Computed values

In2MgLa2 (space group C2/m) by DFT (r2SCAN) => formation energy -0.55 eV atom⁻¹
CaPt2SnSi (space group P4/nmm) by DFT (r2SCAN) => formation energy -0.93 eV atom⁻¹
PtPd2Hf (space group P4/mmm) by DFT (r2SCAN) => formation energy -0.98 eV atom⁻¹
In2IrLa3 (space group Cmmm) by DFT (r2SCAN) => formation energy -0.63 eV atom⁻¹
Ni4MgSi2 (space group I4/mcm) by DFT (r2SCAN) => formation energy -0.44 eV atom⁻¹
beta-Nb3Br8 by r²SCAN+rVV10 => formation energy -1.12 eV atom⁻¹
Cu2Pd9Mg (space group P4/mmm) by DFT (r2SCAN) => formation energy -0.20 eV atom⁻¹
C12H10Cl2N4Zn (space group C2/c) by r²SCAN+rVV10 => formation energy -0.15 eV atom⁻¹
NiCo2Ti3P6O24 (space group R3) by r²SCAN+U => formation energy -2.53 eV atom⁻¹
C12H22Er2O23 (space group P1) by r²SCAN+rVV10 => formation energy -1.20 eV atom⁻¹
NaZnMoO5H (space group Pnma) by DFT (r2SCAN) => formation energy -1.90 eV atom⁻¹
In6IrRh5 (space group P2/m) by DFT (r2SCAN) => formation energy -0.46 eV atom⁻¹